Sr2IrPt3Al4 intermetallic (space group P-4m2, no. 115) by vdW-DF-C09 => density of states within about 0.2 eV of the Fermi level 0.428 states/eV per atom
ordered Cs2AuAs0.5Sb0.5 (space group Amm2, no. 38) by r2SCAN0 => calculated smallest direct gap 2.503 eV
PtIr3Al4 (space group Im-3m) by GGA-PBEsol (remark: without LO-TO splitting) => top optical phonon 326 cm-1
ordered W0.5Mo0.5 (space group Fd-3m, no. 227) by rev-vdW-DF2 => volume 15.9 Å³/atom
Hf2Ti2IrCu (space group P4/mmm) by HSE06 hybrid DFT => density of states within about 0.2 eV of the Fermi level 0.361 states/eV per atom
thallium hexachlorostannate (space group Fm-3m, no. 225), (001) plane strained biaxially by +1.5% by DFT-LDA => energy relative to the unstrained cell 0.758 meV/atom, mean in-plane stress, positive in tension 0.483 GPa
ordered SrCaSi0.5Ge0.5 (space group Imma, no. 74) by GGA-PBEsol (remark: doubtful: the gap is so narrow that the bands may be inverted) => mean electron mass 0.35 m_e
Cs2SiH6 (space group Fm-3m), +2% uniaxial strain along [001], other dimensions held by DFT-LDA (remark: doubtful) => hole mass (harmonic mean over directions) 1.490 m_e
cobalt rhodium selenide (CoRh2Se4) (space group C2/m, no. 12) by BEEF-vdW => density of states within about 0.2 eV of the Fermi level 0.656 states/eV per atom, spin polarisation near the Fermi level -17.64 %, largest spin moment on one atom 0.684 μB
W4GeC2As (space group P-6m2) by AM05 => density of states within about 0.2 eV of the Fermi level 0.489 states/eV per atom
scandium ruthenium telluride (Sc6RuTe2) (space group P-62m, no. 189) by GGA-PBEsol => volume 21.3 Å³/atom
Mn4Pd4Pt5 intermetallic (space group I4/m, no. 87) by r2SCAN meta-GGA => net moment 1.46 μB/atom